bare (10-10) surface of wurtzite ZnO, reaction MoO2Cl2 → MoO2Cl* + Cl* (dissociative adsorption), 1.34 nm² simulation cell by transition-state theory on HSE06-D3(BJ)//r2SCAN+rVV10 (remark: r2SCAN+rVV10 missed its lab check on barriers; a lower path may exist) => log₁₀ of the first-order rate constant for reaction from the adsorbed state, in s⁻¹, at 100 °C 8.0, log₁₀ of the first-order rate constant for reaction from the adsorbed state, in s⁻¹, at 200 °C 8.8, log₁₀ of the first-order rate constant for reaction from the adsorbed state, in s⁻¹, at 300 °C 9.3, log₁₀ of the first-order rate constant for reaction from the adsorbed state, in s⁻¹, at 400 °C 9.7
HF-promoted cleavage of the Si–F bond by H2O in aqueous Si(OSiH3)(OH)2–F (a model cluster for fluorinated SiO2), 3 extra explicit H2O, [etchant] = 1 M, associative pathway by DLPNO-CCSD(T)/CBS//B3LYP-D4 plus ωB97M-V/SMD solvation (remark: this method missed its lab check) => overall free-energy barrier ΔG‡ (25 °C, largest climb from the reactants or any earlier minimum) 89.1 kJ mol⁻¹, log10(k_Eyring/s⁻¹) per bond at 25 °C with 1 mol/L etchant -2.8
gaseous TiCl2(NEt2)⁺, singlet, rearranged, cation of: dichloro(diethylamido)titanium by ωB97X-D3(BJ) => minimum interatomic separation between Ti and Cl 2.143 angstrom, Ti–N interatomic distance 1.761 angstrom
alpha-Al2O3 (space group R-3c), hydrogen at an interstitial site, charge 0, spin 1/2, about S6 symmetry, nucleus: Al with 6 O at 1.89 to 1.97 Å and 1 H at 1.93 Å, 1.93 Å from the atom with the most spin, mean of 2 alike by DD-PBE0 on HSE06 geometries (remark: this charge is never the stable one) => ²⁷Al CQ 0.70 MHz, Voronoi spin population of the atom 0.003 electrons
amorphous In-Ga-Zn oxide (In:Ga:Zn = 2:1:1), O atom (of those within 4 Å) whose 1s level changes most at an O vacancy (charge 0) by HSE06 ΔSCF on r2SCAN geometries (remark: not checked against measurements; a learned potential made the glass; some sites may ionize in a larger cell; some sites include a lasting rearrangement of the glass) => ΔEB(O 1s) relative to the O average in the defect-free film (mean of 27 sites) -0.09 eV, shift in O 1s core-electron binding energy (ΔCEBE) from the O average of the film without defects, minimum of 27 sites -0.75 eV, O 1s binding energy minus its mean over O atoms in the defect-free film, highest of 27 sites 0.49 eV, site-to-site variation (1σ) in the O 1s core-level shift across 27 sites 0.35 eV, relative O 1s binding energy (O mean in the defect-free film set to zero), mean across the 4 sites with 2 In + 1 Ga coordination -0.13 eV, average O 1s binding energy shift of the 5 O atoms coordinated by 2 In, 1 Ga and 1 Zn, with respect to the O average in the defect-free film 0.09 eV
restructured amorphous InGaZnO4 bearing OH groups, of which 5.2 per nm² have been replaced with fluorine, in-plane supercell area: 1.16 nm2 by r2SCAN+rVV10 (remark: from a provisional projection; one patch of a glass that a learned potential made) => mean ICOHP in the starting surface of the indium–oxygen back bonds that remain intact, surface In subsequently bonded to 3 added F -3.19 eV, ICOHP_avg,after of retained In–O back bonds for surface In coordinated by 3 added F -3.27 eV
isolated W adatom on O-terminated TiN(111) (a full O monolayer in place of the next N layer) by r2SCAN+rVV10 (remark: this method missed its lab check on metal adatoms; an idealized termination) => adatom binding energy relative to the free atom (negative = bound) -3.871 eV
a-SiO2 (1.4 free OH nm⁻²), etch step (*O)3Si(OH) + HF(g) → (*O)2SiF(OH) + *OH (HF breaking the Si-O back bond), Si site with initial Si-O bond lengths of 1.62, 1.64, 1.64 and 1.66 Å, cleavage of the 1.64 Å bond, 1.45 nm² surface cell by r2SCAN+rVV10 (remark: one patch of a glass that a learned potential made; one site of one small amorphous model; the surface is metastable, as it has a lower form) => d(Si–F) of the new bond in the product 1.61 angstrom, d(O–H) of the new bond in the product 0.97 angstrom
c-BN, carbon incorporated on the nitrogen sublattice, charge +1, atom: N with 4 B at 1.51 to 1.62 Å, 2.6 Å from the defect by PBEsol ΔSCF on r2SCAN geometries (remark: such values missed their lab check; less sure, as charge may have moved towards the hole) => binding-energy shift of the N 1s photoemission peak from its position in the defect-free material 0.64 eV
SrCu2Ga (space group R-3m) by PBEsol (remark: not checked against measurements) => ballistic-limit conductance per cross-sectional area, current crossing the (0001) plane 0.282 ×10¹⁵ S/m², ballistic-limit conductance per cross-sectional area, current crossing the (10-10) plane 0.737 ×10¹⁵ S/m², ballistic-limit conductance per cross-sectional area, current crossing the (11-20) plane 0.723 ×10¹⁵ S/m², ballistic-limit conductance per cross-sectional area, current crossing the (10-11) plane 0.725 ×10¹⁵ S/m², orientation-averaged ballistic conductance per unit area 0.623 ×10¹⁵ S/m²
4H-SiC (space group P63mc), interstitial C next to interstitial F, 4H polytype, charge -2, spin 1/2, about Cs symmetry, nucleus: Si with 5 C at 1.90 to 1.93 Å, 1.93 Å from the atom with the most spin by HSE06 (remark: the isotropic part lacks core polarization) => ²⁹Si isotropic hyperfine coupling constant 53.5 MHz, ²⁹Si anisotropic hyperfine parameter b (with A∥ = a + 2b) -3.41 MHz
orthorhombic RuB2, r²SCAN geometry, a < c < b setting by HSE06 => product of bulk resistivity and electron mean free path for current along a, with constant mean free path 37.4 ×10⁻¹⁶ Ω m², ρλ along the b axis at constant λ 14.2 ×10⁻¹⁶ Ω m², ρλ along the c axis at constant λ 29.0 ×10⁻¹⁶ Ω m², ρλ product (constant mean free path, from the direction-averaged conductivity) 22.8 ×10⁻¹⁶ Ω m²